First-principles data

At the r²SCAN level, TiV3Zn2C2 (space group #156) shows an average QTAIM atomic volume of Ti of 9.8 Å3, an average QTAIM atomic volume of V of 9.9 Å3, an average QTAIM atomic volume of Zn of 18.1 Å3 and an average QTAIM atomic volume of C of 11.1 Å3. According to r²SCAN, Ta2NbPd8 (space group #12) has an average QTAIM atomic volume of Ta of 13.0 Å3, an average QTAIM atomic volume of Nb of 13.1 Å3 and an average QTAIM atomic volume of Pd of 16.5 Å3. According to r²SCAN, Y4ScMg (space group #123) has an average QTAIM atomic volume of Y of 27.9 Å3, an average QTAIM atomic volume of Sc of 34.6 Å3 and an average QTAIM atomic volume of Mg of 32.1 Å3. At the r²SCAN level, Ti4NbCo3 (space group #47) shows an average QTAIM atomic volume of Ti of 10.5 Å3, an average QTAIM atomic volume of Nb of 19.7 Å3 and an average QTAIM atomic volume of Co of 17.4 Å3. According to r²SCAN, NiRh4Pt7 (space group #164) has an average QTAIM atomic volume of Ni of 10.6 Å3, an average QTAIM atomic volume of Rh of 13.8 Å3 and an average QTAIM atomic volume of Pt of 15.5 Å3. At the r²SCAN level, Mg2Pd3Sn (space group #166) shows an average QTAIM atomic volume of Mg of 7.1 Å3, an average QTAIM atomic volume of Pd of 24.2 Å3 and an average QTAIM atomic volume of Sn of 21.8 Å3. At the r2SCAN+rVV10 level, C15H12N2O4 (space group #2) shows an average QTAIM atomic volume of C of 9.9 Å3, an average QTAIM atomic volume of H of 6.1 Å3, an average QTAIM atomic volume of O of 16.4 Å3 and an average QTAIM atomic volume of N of 10.5 Å3. At the r²SCAN level, TiW2 (space group #69) shows an average QTAIM atomic volume of Ti of 11.0 Å3 and an average QTAIM atomic volume of W of 18.5 Å3. At the r²SCAN level, Cu3Al (space group Pmmm) shows an average QTAIM atomic volume of Cu of 13.6 Å3 and an average QTAIM atomic volume of Al of 7.6 Å3. According to r²SCAN, Fe2AlB2 (space group #127) has an average QTAIM atomic volume of Fe of 10.6 Å3, an average QTAIM atomic volume of Al of 4.1 Å3 and an average QTAIM atomic volume of B of 9.4 Å3. At the r²SCAN level, YZr4N4 (space group #87) shows an average QTAIM atomic volume of Y of 15.2 Å3, an average QTAIM atomic volume of Zr of 14.5 Å3 and an average QTAIM atomic volume of N of 13.2 Å3. According to r2SCAN+rVV10, La5RuTe4 (space group #87) has an average QTAIM atomic volume of La of 24.5 Å3, an average QTAIM atomic volume of Ru of 35.0 Å3 and an average QTAIM atomic volume of Te of 43.0 Å3.